{"formula": "LiMg3InTeSe4", "sg": "P1", "xc": "r²SCAN+rVV10", "magnetic moment [μB per atom]": 0.00}
{"formula": "ThRu4Ge2", "sg": "P4_2/mnm", "xc": "r²SCAN", "magnetic moment [μB per atom]": 0.00}